Crystal & System & Functional & Remark & Result \\
\hline
P42/nmc tetragonal HfO$_2$, Al on 6.25% of cation sites, compensating O vacancies on 1.56% of O sites & stress-free, one quasi-random Hf30Al2O63 cell & DFT-PBEsol & the same calculation in r2SCAN+rVV10 missed its lab check; the tetragonal cell is distorted, and is tetragonal only on average & mean static permittivity (at fixed strain) 31.0; lowest principal static permittivity (at fixed strain) 22.5; middle principal static permittivity (at fixed strain) 33.2; highest principal static permittivity (at fixed strain) 37.4 \\
a-HfO$_2$ with an areal fluorine density of 6.7×10¹⁴ cm⁻² & reaction Hf* + 4 F* + Zn(C2H5)2(g) → Hf vacancy + HfF3(C2H5)(g) + ZnF(C2H5)(g) at a top Hf atom (originally bonded to 5 F and 1 O), 1.19 nm² cell & RPBE//r2SCAN+rVV10 & r2SCAN+rVV10 missed its lab check on which materials etch; one patch of a glass that a learned potential made; the surface is metastable, as it has a lower form & overall reaction energy per atom removed 2.55 eV \\
gas-phase dissociative ionization e⁻ + SnH2(py) → SnH2 + pyridine⁺ + 2 e⁻ & py: pyridine & B2GP-PLYP-D3(BJ)//ωB97X-D3(BJ) & not checked against measurements & thermochemical threshold energy at 0 K 10.12 eV \\
gas-phase dissociation AlH(NMe2)2 → Al(NMe2)2 + H & - & ωB97M-V//ωB97X-D3(BJ) & not checked against measurements & bond dissociation energy at 0 K 3.81 eV \\
reaction CH$_3$NH* → CH$_3$* + NH* on Si-terminated IrSi(011) (axes b < a < c) & - & RPBE//rev-vdW-DF2 & not checked against measurements & reaction energy (each species adsorbed separately) 0.45 eV \\
(111)-oriented CoSi$_2$ with a bare surface ending in the atomic planes Si, Co, Si & N atom (bonded to 2 C and Si) of intact adsorbed SiH(NMe2)3, coverage 0.91 per nm² & r2SCAN+rVV10 & at best metastable, as a reacted form is lower & shortest bond length N-C 1.45 Å; longest bond length N-C 1.46 Å; bond length N-Si 1.71 Å; height above the adsorbate-free surface's top heavy atom 4.4 Å \\
dissociative electron attachment to gas-phase C$_5$F$_{12}$ yielding CF$_3$CF$_2$CF$_2$CF$_2$CF$_2$⁻ + F & parent molecule: perfluoropentane & ωB97M-V//ωB97X-D3(BJ) & not checked against measurements & thermochemical threshold energy at 0 K 3.14 eV \\
the reaction 2 Al3Ta(s) + Ta(CH3O)5(g) → 5/3 Al2O3(s) + 2/3 Al4C3(s) + 3 TaC(s) + 15/2 H2(g) & - & RPBE//rev-vdW-DF2 & this method missed its lab check, putting depositions too far uphill & electronic reaction energy -9.40 eV; reaction free energy with each gas at 1 bar (200 °C) -13.63 eV; reaction free energy with each gas at 1 bar (300 °C) -14.15 eV; reaction free energy with each gas at 1 bar (400 °C) -14.70 eV \\